First-principles data

Formula & Space group & Theory & Result \\
\hline
CoRhAsO$_6$ & P$\bar{3}$1c & r2SCAN+U & As 4p PDOS per atom integrated over occupied states 1.1; occupied As 4p band center relative to the Fermi level -6.41 eV; O 2p PDOS per atom integrated over occupied states 4.9; occupied O 2p band center relative to the Fermi level -3.80 eV \\
C$_9$H$_{14}$BrNO & Cc & r2SCAN+rVV10 & effective hole mass m$_h$ along the reciprocal axis a* 6.7 m_0; hole mass parallel to the c-axis 19 m_0; effective hole mass parallel to b 22 m_0 \\
LuNiSn$_4$ & Cmmm & r2SCAN & Lu 5d PDOS at E$_F$ (states/eV/Lu atom) 0.44; Lu 4f PDOS at E$_F$ (states/eV/Lu atom) 0.002; Ni 3d PDOS at E$_F$ (states/eV/Ni atom) 0.40; Sn 5s PDOS at E$_F$ (states/eV/Sn atom) 0.054; Sn 5p PDOS at E$_F$ (states/eV/Sn atom) 0.27 \\
RbAg2Br4 & P42/mmc & r2SCAN+rVV10 & density of states at the Fermi level 0.70 per eV per atom \\